[PBEsol on HSE06 geometries] 4H-SiC (P63mc), Cl on C's site next to P on Si's site, 4H polytype, charge -1, spin 1/2, on the hexagonal site of C and the quasi-cubic site of Si, about C1 symmetry, nucleus: Si with 3 C at 1.83 to 1.84 Å and 1 Cl at 2.41 Å, with the most spin (remark: the isotropic part lacks core polarization): ²⁹Si a_iso = -69.6 MHz, silicon-29 dipolar hyperfine coupling constant (A∥ − A_iso)/2 = -33.7 MHz
[PBEsol on HSE06 geometries] diamond cubic silicon, bismuth–vacancy pair, charge +1, spin 1, about Cs symmetry, nucleus: Si with 4 Si at 2.36 to 2.37 Å, 3.83 Å from the atom with the most spin, mean of 2 alike (remark: the ground state is unsure; not a gapped ground state in this method; the isotropic part lacks core polarization): ²⁹Si a_iso = -8.14 MHz, silicon-29 dipolar hyperfine coupling constant (A∥ − A_iso)/2 = -1.60 MHz
[DD-PBE0 on HSE06 geometries] β-silicon nitride, silicon antisite on the nitrogen site next to silicon-site titanium, charge 0, spin 1/2, on the N site with 3 Si at a mean 1.73 Å, about Cs symmetry, nucleus: Si with 3 N at 1.73 to 1.82 Å and 1 Ti at 2.32 Å, 2.32 Å from the atom with the most spin (remark: the isotropic part lacks core polarization): ²⁹Si a_iso = 68.6 MHz, silicon-29 dipolar hyperfine coupling constant (A∥ − A_iso)/2 = 2.83 MHz